First-principles data

a-Al$_{2}$O$_{3}$ with a surface OH coverage of 7.2 per nm², reaction O-H* + MoCp2H2 → O-MoH2(C5H5)* + CpH (MoCp2H2 = bis(cyclopentadienyl)dihydridomolybdenum) at a full inhibitor layer of (dimethylamino)trimethylsilane (bound by SiMe3(NMe2) + H* → SiC3H9* + C2H7N; 2.7 per nm²), less one molecule per cell,, 1.11 nm² cell, gas at 10 Pa / transition-state theory on rev-vdW-DF2//r2SCAN+rVV10 (remark: not checked against measurements; one patch of a glass that a learned potential made; the slab has a lower form; with estimated vibrations) / activation energy for reaction out of the adsorbed state from the Arrhenius equation at 250 °C 2.12 eV / log10(k/s⁻¹) from the adsorbed state at 250 °C -8.2 / log10 of the reverse rate constant in s⁻¹ at 250 °C 6.1 / decadic logarithm of the reaction probability per incident molecule at 250 °C -18.8
Ba-substituted TiO$_{2}$ in the brookite phase (1 Ba replacing Ti, 1 O vacancy, 16-f.u. cell), lowest arrangement found, stress-free / r2SCAN+rVV10 (remark: this method missed its lab check; the rutile cell is partly reconstructed; the rutile cell can't hold a distortion that may lower it; the brookite cell is partly reconstructed; these methods wrongly put other TiO2 phases below rutile; the brookite cell's phonons weren't tested) / ΔE$_{tot}$ w.r.t. the rutile-type phase -40.7 meV per formula unit
single Rh atom on S-deficient freestanding monolayer 1T-PtS$_{2}$, one S atom removed from the top surface / HSE06+rVV10 on r2SCAN+rVV10 geometries (remark: the same calculation in r2SCAN+rVV10 missed its lab check) / E$_{sheet}$ + E$_{free}$ atom − E$_{sheet}$+atom at the most stable site 4.56 eV / relative energy of the permeation transition state (reference: isolated atom) -1.45 eV / energy at the most stable site relative to an adatom on the pristine sheet -2.06 eV / energy difference between the penetration transition state and an adatom on the pristine sheet, positive if the transition state is higher 1.05 eV
gas-phase reaction AsMe2(OtBu) → AsMe2 + OtBu / r2SCAN-D4//PBE0-D3(BJ) (remark: not checked against measurements) / bond dissociation enthalpy at 298 K 283.3 kJ/mol
bare monoclinic HfO2(001), ordered monolayer of the sulfonic acid C12H26O3S (R-SO3H → RSO3* + H*, R = dodecyl, H* on a surface anion), 2.53 molecules per nm², 2 per cell / rev-vdW-DF2 (remark: not checked against measurements; includes a rearrangement of the surface) / energy of reaction per attached molecule starting from the unfunctionalised substrate and the gas (negative if downhill) -3.85 eV / ΔE$_{rxn}$ per unit area (vs uncoated surface + gas, negative if exothermic) -9.7 eV/nm²
alpha-quartz SiO$_{2}$, N replacing O (N$_\text{O}$), charge +1, C1 symmetry, local vibrational mode: the only one, an asymmetric Si-N-Si stretch, in a phonon gap / RPBE at r2SCAN's lattice (remark: its lab check passed, but had no case like this; may lie within the host's longitudinal optical band) / harmonic frequency ω 920 1/cm
zircon-type HfSiO$_{4}$, O monovacancy adjacent to N replacing O (V$_\text{O}$–N$_\text{O}$), charge 0, spin 1/2, about Cs symmetry, nucleus: N with 1 Si at 1.63 Å and 2 Hf at 2.11 Å, part of the defect, 1.63 Å from the atom with the most spin / DD-PBE0 on HSE06 geometries (remark: this charge is never the stable one) / a$_{iso}$(¹⁴N) 17.0 MHz / dipolar hyperfine coupling T of ¹⁴N (A∥ = A$_{iso}$ + 2T) 6.49 MHz / ¹⁴N NQCC 1.20 MHz / net spin within the atom's Voronoi cell 0.114 electrons
gas-phase ion-pair formation e⁻ + Hf(EtCp)(NMe2)2 → Hf(NMe2)2⁺ + EtCp⁻ + e⁻ / ωB97M-V//ωB97X-D3(BJ) (remark: not checked against measurements) / thermochemical reaction threshold ΔE(0 K) 8.39 eV
AlH(CH$_{3}$)$_{2}$Br/γ-TiAl(110) (Al-terminated) / r2SCAN+rVV10//rev-vdW-DF2 (remark: the same calculation in rev-vdW-DF2 missed its lab check; a bond is so stretched that an adsorbate may be little more than its pieces; some starts fell apart, so it may be short-lived; the slab's lower magnetic state isn't used) / formation energy referenced to solid Al and gas-phase HBr, CH$_{4}$ and H$_{2}$ -1.48 eV
clean Si-Co-Si trilayer-terminated CoSi$_{2}$(111), surface Si atom (bonded to 3 Co and 2 Si, and to C of the adsorbate; level with the adsorbate-free surface's top heavy atom) beside intact adsorbed CF2, coverage 0.91 per nm² / r2SCAN ΔSCF on r2SCAN+rVV10 geometries (remark: its lab check passed, but had no case like this; at best metastable, as a reacted form is lower) / BE(Si 2p3/2) relative to the Fermi edge with single-line experimental calibration 98.91 eV / Si 2p3/2 core-level shift with respect to the substrate line -0.48 eV / Si 2p3/2 XPS shift due to initial-state effects, measured from the substrate's own peak -0.43 eV / core-hole screening contribution to the Si 2p3/2 BE shift relative to the substrate signal -0.05 eV
reaction HfCl$_{2}$I(g) + e⁻ → HfCl$_{2}$⁺(g) + I⁻(g) + e⁻ / B2GP-PLYP-D3(BJ)//ωB97X-D3(BJ) (remark: not checked against measurements) / thermochemical reaction threshold ΔE(0 K) 8.34 eV
the gas-phase dissociative ionization e⁻ + Sc(OMe) → Sc⁺ + OCH3 + 2 e⁻ / PBE0-D3(BJ)//ωB97X-D3(BJ) (remark: not checked against measurements) / thermochemical reaction threshold ΔE(0 K) 10.71 eV